Calculated properties

InSb [Pmmn], (010) surface, 12.0 Å film; PBE; work function 4.41 eV; vs experimental value: InSb (zinc blende, F-43m): work function 4.77 eV
WSiGe [No. 65], (010) slab, 15.9 Å thick layer; PBE; work function 4.40 eV
HfNbSeSTe₂, two-dimensional structure; PBEsol; work function 4.78 eV
WMoC₂ [No. 164], (101̄0) slab, 5.1 Å thick layer; PBE; work function 4.59 eV
NbWSi4 [C2/m], (100) surface, 4.0 Å film; PBEsol; work function 4.39 eV
RuRhAl2 [P4/mmm], (110) surface, 4.2 Å film; r2SCAN; work function 4.79 eV
IrSn₄ [No. 68], (110) slab, 8.5 Å thick layer; r2SCAN; work function 4.31 eV
TiWRu2 [P4/mmm], (110) surface, 12.5 Å film; r2SCAN; work function 4.58 eV
AuAg₃, (0001) surface slab, approx. thickness 10 Å, In instead of the outermost Ag; PBE; work function 4.06 eV
Ag, (111) surface slab, slab thickness of about 12 Å; r2SCAN; work function 4.51 eV
Ca₂InN [No. 63], (001) slab, 12.5 Å thick layer; vdW-DF-cx; work function 3.31 eV
YB₄ [No. 127], (100) slab, 14.0 Å thick layer; PBE+D2; work function 3.76 eV; vs experimental value: YB4 (phase not stated): work function 3.45 eV (1890 K, effective work function, approximate, thermionic emission)